Calculations on Mn on the Zn site (MnZn) in wurtzite OZn (charge state 0, 5 unpaired spins) with r²SCAN yield an off-center displacement of Mn of 0.01 Å.